Computed values

| Crystal | Case | Functional | Remark | Energy of the parent bulk crystal relative to the bulk monoclinic (P21/c) phase [meV per cation] |
|---|---|---|---|---|
| free-standing HfO2 slab (parent phase: tetragonal P42/nmc, orientation: (110), cation layers: 6) | indexed on a 3.6 × 3.6 × 5.2 Å cell, with 2 HF taken up on each face per 26 Å² cell | HSE06 on r2SCAN+rVV10 geometries | not checked against measurements | 154.7 |
| free-standing ZrO2 slab (parent phase: tetragonal P42/nmc, orientation: (001), cation layers: 4) | indexed on a 3.6 × 3.6 × 5.2 Å cell, in-plane lattice relaxed, with areas as cut, bare | HSE06 on r2SCAN+rVV10 geometries | not checked against measurements | 95.3 |